MS0 run on trigonal CdZn7O8 [P3m1], neutral zinc monovacancy (V_Zn) (site 6 of 7), 64-atom supercell (remark: doubtful: the moment doesn't fit the electron count, so bands are partly filled on this k-mesh) finished: total magnetization of the cell = 1.728 μB, max. atomic spin moment ms = 0.366 μB
BLYP run on rhombohedral Ti6VMoC4 [R3m] finished: near-Fermi-level density of states (DOS, window half-width ≈ 0.4 eV) = 0.788 states/eV per atom
HISS run on rhombohedral Cd4Se3Te [R3m] finished: computed direct gap Eg,dir = 1.209 eV
PBEsol+DMFT run on monoclinic Co3Ag2Al [C2/m], (100) surface plane, 4.1 Å thick finished: maximum PM-phase persistent d-shell moment = 1.462 μB, maximum instantaneous local moment of a d shell = 1.773 μB, QP mass enhancement = 6.306
r²SCAN run on orthorhombic V11Fe [Immm], (001) surface plane, 12.4 Å thick finished: average distance from each atom to its closest neighbor = 2.476 Å, slab thickness between the outermost nuclei = 10.26 Å, minimum distance between any two atoms = 2.407 Å
PBEsol run on orthorhombic Nb7Mo5 [Cmmm], neutral nitrogen interstitial defect (N_i), 24-atom supercell finished: near-Fermi-level density of states (DOS, window half-width ≈ 0.4 eV) = 0.661 states/eV per atom
r2SCAN+D3(BJ) run on hexagonal ZrTa2 [P63/mmc], (10-10) surface plane, 14.4 Å thick finished: surface energy per unit area = 2.48 J m⁻²
optPBE-vdW run on MnP-type MoAs [Pnma] finished: computed VBM–CBM gap = 0.00 eV